Calculated properties

PBEsol+DMFT predicts that Pd4Cu3 in R3, No. 146 has a maximum PM-phase persistent d-shell moment of 0.039 Bohr magnetons, a max. instantaneous d moment of 0.618 Bohr magnetons and a mass enhancement m*/m of 1.049. PBEsol+DMFT gives FeGe2 in I4/mcm, No. 140 (at 6 GPa) a maximum PM-phase persistent d-shell moment of 0.801 Bohr magnetons, a max. instantaneous d moment of 1.829 Bohr magnetons and a mass enhancement m*/m of 2.336. PBEsol+DMFT gives Cr2Ru3Ir3 in Fmmm, No. 69 a maximum PM-phase persistent d-shell moment of 0.805 Bohr magnetons, a max. instantaneous d moment of 2.230 Bohr magnetons and a mass enhancement m*/m of 1.499. PBEsol+DMFT gives Ti3Sn in I4/mmm, No. 139 a maximum PM-phase persistent d-shell moment of 0.363 Bohr magnetons, a max. instantaneous d moment of 1.697 Bohr magnetons and a mass enhancement m*/m of 1.313.